Q: What does PBE+D3(BJ) give for ordered Sn0.75Ge0.25Se2 (No. 10) (uniaxial strain ∥ [100]: +2%)?
A: The longest Ge–neighbour distance in the first coordination sphere is 2.630 angstrom and the average Poisson strain is -0.708 %.

Q: What does r²SCAN give for Pd2Ni2GeSi3 (No. 6) ((010) plane strained biaxially by +0.75%)?
A: The longest Ge–neighbour distance in the first coordination sphere is 2.747 angstrom and the lattice strain Δd/d0 of the (010) planes is -1.006 %.

Q: What does GGA-PBEsol give for ordered TiSi0.5Ge0.5 (No. 12) ((001) plane strained biaxially by -1%)?
A: The longest Ge–neighbour distance in the first coordination sphere is 2.860 angstrom and the lattice strain Δd/d0 of the (001) planes is 0.887 %.

Q: What does GGA-PBE give for IrPtGe2 (No. 26) ((010) plane strained biaxially by -2.4%)?
A: The longest Ge–neighbour distance in the first coordination sphere is 2.954 angstrom and the lattice strain Δd/d0 of the (010) planes is 2.670 %.

Q: What does GGA-PBE give for ordered NiSi0.25Ge0.75 (No. 6) ((001) plane strained biaxially by +1%)?
A: The longest Ge–neighbour distance in the first coordination sphere is 2.874 angstrom and the lattice strain Δd/d0 of the (001) planes is -1.079 %.

Q: What does GGA-PBE give for Si2GeO6 (No. 5) (uniaxial strain ∥ [010]: -0.5%)?
A: The longest Ge–neighbour distance in the first coordination sphere is 1.747 angstrom.

Q: What does GGA-PBE give for PbGe5 (No. 12) (uniaxial strain ∥ [100]: -1.5%)?
A: The longest Ge–neighbour distance in the first coordination sphere is 2.717 angstrom and the average Poisson strain is 0.375 %.

Q: What does GGA-PBE give for ordered Ge0.375Si0.625 (No. 35) (external pressure of 2 GPa)?
A: The longest Ge–neighbour distance in the first coordination sphere is 2.444 angstrom and the change in cell volume is -2.387 %.

Task: estimate the DFT-LDA result for BaZrGe2 (No. 31) (uniaxial strain ∥ [010]: -1%).
Answer: longest Ge–neighbour distance in the first coordination sphere 3.216 angstrom and average Poisson strain 0.317 %

Task: estimate the GGA-PBE result for PtCoGeSi (No. 26).
Answer: longest Ge–neighbour distance in the first coordination sphere 2.861 angstrom

Task: estimate the GGA-PBEsol result for ordered Ge0.25Si0.75 (No. 31) ((001) plane strained biaxially by -1.5%).
Answer: longest Ge–neighbour distance in the first coordination sphere 2.388 angstrom and lattice strain Δd/d0 of the (001) planes 1.176 %

Task: estimate the r²SCAN result for orthorhombic dicalcium germanide ((001) plane strained biaxially by -0.5%).
Answer: longest Ge–neighbour distance in the first coordination sphere 3.568 angstrom and lattice strain Δd/d0 of the (001) planes 0.359 %

Q: What does GGA-PBE give for GeSi2N4 (No. 6) ((100) plane strained biaxially by +1.5%)?
A: The longest Ge–neighbour distance in the first coordination sphere is 1.877 angstrom and the lattice strain Δd/d0 of the (100) planes is -1.133 %.

Q: What does r2SCAN+D3(BJ) give for germanium disulphide (No. 72)?
A: The longest Ge–neighbour distance in the first coordination sphere is 2.227 angstrom.

Q: What does GGA-PBE give for Hg4GeS6 (No. 9) ((001) plane strained biaxially by +1.5%)?
A: The longest Ge–neighbour distance in the first coordination sphere is 2.255 angstrom and the lattice strain Δd/d0 of the (001) planes is -1.140 %.

Q: What does GGA-PBEsol give for SnGeSi2O8 (C2) (+1.2% biaxial strain in the (001) plane)?
A: The longest Ge–neighbour distance in the first coordination sphere is 1.742 angstrom and the lattice strain Δd/d0 of the (001) planes is -0.269 %.